According to PBEsol+DMFT, cubic NbRhCoCu (F4̄3m, #216) has a calculated band gap of 0.00 eV.